formula	symmetry	system	method	calculated band gap [eV]
tetragonal SrPbBi2	P4/mmm, no. 123	with the lattice vectors of SrGaBi2	HSE06	0.00